## C6H6IP [P21/m]
r2SCAN+D3(BJ) results
m_h* (harmonic average over directions): 2.985 m₀

## MgCdPb2O4 [Pmm2], on the lattice of MgCdSn2O4
r2SCAN+D3(BJ) results
m_h* (harmonic average over directions): 0.895 m₀
median energy of optical transitions: 4.456 eV

## AsNO [Cc], constrained to the PNO lattice
GLLB-SC results
m_h* (harmonic average over directions): 1.825 m₀

## C6H6Te6 [P21/c]
PBEsol+D3 results
remark: doubtful
m_h* (harmonic average over directions): 1.254 m₀

## InSeBr [P21/m]
SCAN results
m_h* (harmonic average over directions): 1.063 m₀

## LaAlF6 [Fm-3m], +2% strain along the [110] axis, no transverse cell relaxation
DFT-PBEsol results
remark: doubtful
m_h* (harmonic average over directions): 5.553 m₀

## KMg4Bi3 [P4/mmm]
DFT (LDA) results
m_h* (harmonic average over directions): 0.361 m₀

## KMgCuSe2 [P2/c]
HLE16 results
m_h* (harmonic average over directions): 1.549 m₀

## LaScO3 (lanthanum scandate) [P2/c]
HISS results
remark: doubtful
m_h* (harmonic average over directions): 2.084 m₀

## Sr2Sc2O5 [P4/mmm]
DFT-PBEsol results
remark: doubtful
m_h* (harmonic average over directions): 1.133 m₀

## W2Mo2SeTe7 [P3m1], uniaxial strain ε = -1% along [1-100]
rev-vdW-DF2 results
remark: doubtful: two programs disagree under rev-vdW-DF2
m_h* (harmonic average over directions): 1.736 m₀

## Sr2AuAsO6 [C2/m]
mBJ results
remark: doubtful
m_h* (harmonic average over directions): 3.173 m₀

## Li8TiSnO8 [Amm2]
DFT-PBEsol results
remark: doubtful
m_h* (harmonic average over directions): 2.128 m₀

## La2Ni2O7 [Fd-3m]
DFT (r2SCAN) results
m_h* (harmonic average over directions): 2.206 m₀
Hill shear modulus: 80.39 GPa
Young's modulus E in the Hill approximation: 209.6 GPa
elastic constant C11: 257.6 GPa
elastic constant C12: 137.6 GPa

## SrSnZr2O6 [R3], at p = 8 GPa
DFT (r2SCAN) results
remark: doubtful
m_h* (harmonic average over directions): 2.995 m₀

## C24H14N2O2Te2 [P2_1/c]
rVV10 results
remark: doubtful
m_h* (harmonic average over directions): 3.446 m₀